Computed values

- ZnGaON [#26], at 300 K: r2SCAN grain-interior phonon thermal conductivity parallel to a at 100 nm grain size 18 W m-1 K-1, lattice thermal conductivity along the b axis within a single 100 nm grain 12 W m-1 K-1, grain-interior phonon thermal conductivity parallel to c at 100 nm grain size 16 W m-1 K-1
- Cd3Mn2Te5 [I-4m2], at 300 K: r2SCAN+rVV10 grain-interior phonon thermal conductivity parallel to a at 100 nm grain size 2.1 W m-1 K-1, lattice thermal conductivity along the b axis within a single 100 nm grain 2.1 W m-1 K-1, grain-interior phonon thermal conductivity parallel to c at 100 nm grain size 1.3 W m-1 K-1
- Ca2MnRhO6 [#11], at 300 K: r2SCAN+U grain-interior phonon thermal conductivity parallel to a at 100 nm grain size 4.6 W m-1 K-1, lattice thermal conductivity along the b axis within a single 100 nm grain 5.6 W m-1 K-1, grain-interior phonon thermal conductivity parallel to c at 100 nm grain size 5.0 W m-1 K-1
- Sm2ZrS5 [Pnma], at 300 K: r2SCAN grain-interior phonon thermal conductivity parallel to a at 100 nm grain size 1.5 W m-1 K-1, lattice thermal conductivity along the b axis within a single 100 nm grain 2.4 W m-1 K-1, grain-interior phonon thermal conductivity parallel to c at 100 nm grain size 2.0 W m-1 K-1
- YAl3O6 [#15], at 600 K: r2SCAN grain-interior phonon thermal conductivity parallel to a at 100 nm grain size 3.4 W m-1 K-1, lattice thermal conductivity along the b axis within a single 100 nm grain 3.3 W m-1 K-1, grain-interior phonon thermal conductivity parallel to c at 100 nm grain size 4.5 W m-1 K-1
- K4ZnAs2 [R-3m], at 300 K: r2SCAN+rVV10 grain-interior phonon thermal conductivity parallel to a at 100 nm grain size 1.2 W m-1 K-1, lattice thermal conductivity along the b axis within a single 100 nm grain 1.2 W m-1 K-1, grain-interior phonon thermal conductivity parallel to c at 100 nm grain size 0.89 W m-1 K-1
- SrGa2P2 [#166], at 600 K: r2SCAN grain-interior phonon thermal conductivity parallel to a at 100 nm grain size 4.1 W m-1 K-1, lattice thermal conductivity along the b axis within a single 100 nm grain 4.1 W m-1 K-1, grain-interior phonon thermal conductivity parallel to c at 100 nm grain size 3.2 W m-1 K-1
- CdZn3O4 [#156], at 300 K: r2SCAN grain-interior phonon thermal conductivity parallel to a at 100 nm grain size 11 W m-1 K-1, lattice thermal conductivity along the b axis within a single 100 nm grain 11 W m-1 K-1, grain-interior phonon thermal conductivity parallel to c at 100 nm grain size 4.0 W m-1 K-1
- BaZnOSe [#156], at 300 K: r2SCAN grain-interior phonon thermal conductivity parallel to a at 100 nm grain size 2.9 W m-1 K-1, lattice thermal conductivity along the b axis within a single 100 nm grain 2.9 W m-1 K-1, grain-interior phonon thermal conductivity parallel to c at 100 nm grain size 1.7 W m-1 K-1
- CsHoCdTe3 [#63], at 300 K: r2SCAN+rVV10 grain-interior phonon thermal conductivity parallel to a at 100 nm grain size 1.3 W m-1 K-1, lattice thermal conductivity along the b axis within a single 100 nm grain 0.37 W m-1 K-1, grain-interior phonon thermal conductivity parallel to c at 100 nm grain size 0.96 W m-1 K-1
- Sr2BiAlSe5 [#36], at 600 K: r2SCAN+rVV10 grain-interior phonon thermal conductivity parallel to a at 100 nm grain size 1.1 W m-1 K-1, lattice thermal conductivity along the b axis within a single 100 nm grain 0.42 W m-1 K-1, grain-interior phonon thermal conductivity parallel to c at 100 nm grain size 0.48 W m-1 K-1
- K2PtS2 [#71], at 300 K: r2SCAN grain-interior phonon thermal conductivity parallel to a at 100 nm grain size 6.3 W m-1 K-1, lattice thermal conductivity along the b axis within a single 100 nm grain 1.2 W m-1 K-1, grain-interior phonon thermal conductivity parallel to c at 100 nm grain size 1.3 W m-1 K-1
- Zn2SiO5 [#44], at 600 K: r2SCAN grain-interior phonon thermal conductivity parallel to a at 100 nm grain size 1.5 W m-1 K-1, lattice thermal conductivity along the b axis within a single 100 nm grain 1.7 W m-1 K-1, grain-interior phonon thermal conductivity parallel to c at 100 nm grain size 1.5 W m-1 K-1
- CuCoAlO4 [#91], at 600 K: r2SCAN+U grain-interior phonon thermal conductivity parallel to a at 100 nm grain size 7.1 W m-1 K-1, lattice thermal conductivity along the b axis within a single 100 nm grain 7.1 W m-1 K-1, grain-interior phonon thermal conductivity parallel to c at 100 nm grain size 7.4 W m-1 K-1
- Rb2HgSnTe4 [I-42m], at 300 K: r2SCAN+rVV10 grain-interior phonon thermal conductivity parallel to a at 100 nm grain size 0.40 W m-1 K-1, lattice thermal conductivity along the b axis within a single 100 nm grain 0.40 W m-1 K-1, grain-interior phonon thermal conductivity parallel to c at 100 nm grain size 0.78 W m-1 K-1
- Sr4AlRuO8 [Cmmm], at 300 K: r2SCAN grain-interior phonon thermal conductivity parallel to a at 100 nm grain size 5.1 W m-1 K-1, lattice thermal conductivity along the b axis within a single 100 nm grain 4.0 W m-1 K-1, grain-interior phonon thermal conductivity parallel to c at 100 nm grain size 5.0 W m-1 K-1
- 21R-SiC [R3m], at 600 K: r2SCAN grain-interior phonon thermal conductivity parallel to a at 100 nm grain size 68 W m-1 K-1, lattice thermal conductivity along the b axis within a single 100 nm grain 68 W m-1 K-1, grain-interior phonon thermal conductivity parallel to c at 100 nm grain size 44 W m-1 K-1
- Cs4BiSbCl12 [#141], at 300 K: r2SCAN+rVV10 grain-interior phonon thermal conductivity parallel to a at 100 nm grain size 0.33 W m-1 K-1, lattice thermal conductivity along the b axis within a single 100 nm grain 0.33 W m-1 K-1, grain-interior phonon thermal conductivity parallel to c at 100 nm grain size 0.36 W m-1 K-1
- BaSr2Mn2Si4O14 [#5], at 300 K: r2SCAN+U grain-interior phonon thermal conductivity parallel to a at 100 nm grain size 2.0 W m-1 K-1, lattice thermal conductivity along the b axis within a single 100 nm grain 2.2 W m-1 K-1, grain-interior phonon thermal conductivity parallel to c at 100 nm grain size 2.6 W m-1 K-1
- CaMg2N2 [P-3m1], at 600 K: r2SCAN grain-interior phonon thermal conductivity parallel to a at 100 nm grain size 6.3 W m-1 K-1, lattice thermal conductivity along the b axis within a single 100 nm grain 6.3 W m-1 K-1, grain-interior phonon thermal conductivity parallel to c at 100 nm grain size 5.2 W m-1 K-1
- LaCuSe2 [#14], at 300 K: r2SCAN grain-interior phonon thermal conductivity parallel to a at 100 nm grain size 0.87 W m-1 K-1, lattice thermal conductivity along the b axis within a single 100 nm grain 1.1 W m-1 K-1, grain-interior phonon thermal conductivity parallel to c at 100 nm grain size 0.94 W m-1 K-1
- AlB12C2 [Cm], at 300 K: r2SCAN grain-interior phonon thermal conductivity parallel to a at 100 nm grain size 16 W m-1 K-1, lattice thermal conductivity along the b axis within a single 100 nm grain 18 W m-1 K-1, grain-interior phonon thermal conductivity parallel to c at 100 nm grain size 15 W m-1 K-1
- Mo9Se11 [#176], at 600 K: r2SCAN (remark: metallic, and in good metals electrons carry most of the heat; the lattice part leaves out scattering by electrons, so may be too high) grain-interior phonon thermal conductivity parallel to a at 100 nm grain size 0.60 W m-1 K-1, lattice thermal conductivity along the b axis within a single 100 nm grain 0.60 W m-1 K-1, grain-interior phonon thermal conductivity parallel to c at 100 nm grain size 1.3 W m-1 K-1
- BaSb [P-62m], at 300 K: r2SCAN+rVV10 grain-interior phonon thermal conductivity parallel to a at 100 nm grain size 1.5 W m-1 K-1, lattice thermal conductivity along the b axis within a single 100 nm grain 1.5 W m-1 K-1, grain-interior phonon thermal conductivity parallel to c at 100 nm grain size 1.6 W m-1 K-1
- Ca2CuRh3O8 [Cm], at 600 K: r2SCAN grain-interior phonon thermal conductivity parallel to a at 100 nm grain size 3.6 W m-1 K-1, lattice thermal conductivity along the b axis within a single 100 nm grain 4.2 W m-1 K-1, grain-interior phonon thermal conductivity parallel to c at 100 nm grain size 2.9 W m-1 K-1
- Hf2TiNi2Rh2As4 [#6], at 300 K: r2SCAN (remark: metallic, and in good metals electrons carry most of the heat; the lattice part leaves out scattering by electrons, so may be too high) grain-interior phonon thermal conductivity parallel to a at 100 nm grain size 2.0 W m-1 K-1, lattice thermal conductivity along the b axis within a single 100 nm grain 2.9 W m-1 K-1, grain-interior phonon thermal conductivity parallel to c at 100 nm grain size 2.5 W m-1 K-1
- BaSr2As4 [#43], at 300 K: r2SCAN+rVV10 grain-interior phonon thermal conductivity parallel to a at 100 nm grain size 1.0 W m-1 K-1, lattice thermal conductivity along the b axis within a single 100 nm grain 1.0 W m-1 K-1, grain-interior phonon thermal conductivity parallel to c at 100 nm grain size 0.94 W m-1 K-1
- Sr2BiFeO6 [#14], at 300 K: r2SCAN+U grain-interior phonon thermal conductivity parallel to a at 100 nm grain size 2.3 W m-1 K-1, lattice thermal conductivity along the b axis within a single 100 nm grain 2.2 W m-1 K-1, grain-interior phonon thermal conductivity parallel to c at 100 nm grain size 2.3 W m-1 K-1
- CaCd2As2 [#164], at 300 K: r2SCAN grain-interior phonon thermal conductivity parallel to a at 100 nm grain size 1.7 W m-1 K-1, lattice thermal conductivity along the b axis within a single 100 nm grain 1.7 W m-1 K-1, grain-interior phonon thermal conductivity parallel to c at 100 nm grain size 1.2 W m-1 K-1
- Ca5Si2N6 [#15], at 300 K: r2SCAN grain-interior phonon thermal conductivity parallel to a at 100 nm grain size 2.5 W m-1 K-1, lattice thermal conductivity along the b axis within a single 100 nm grain 1.9 W m-1 K-1, grain-interior phonon thermal conductivity parallel to c at 100 nm grain size 2.0 W m-1 K-1
- Mg2FeO4 [#65], at 300 K: r2SCAN+U grain-interior phonon thermal conductivity parallel to a at 100 nm grain size 9.7 W m-1 K-1, lattice thermal conductivity along the b axis within a single 100 nm grain 9.1 W m-1 K-1, grain-interior phonon thermal conductivity parallel to c at 100 nm grain size 29 W m-1 K-1
- CrVO4-type TiPO4, at 300 K: r2SCAN+U grain-interior phonon thermal conductivity parallel to a at 100 nm grain size 14 W m-1 K-1, lattice thermal conductivity along the b axis within a single 100 nm grain 8.7 W m-1 K-1, grain-interior phonon thermal conductivity parallel to c at 100 nm grain size 11 W m-1 K-1